## ordered Hf0.25Zr0.75O2 (P1, No. 1)
hybrid DFT (HSE06) results
calculated least direct gap: 5.75 eV

## As4BeHgSi2 (I-4, No. 82)
DFT (r2SCAN) results
shear modulus: 47 GPa
Young's modulus: 117 GPa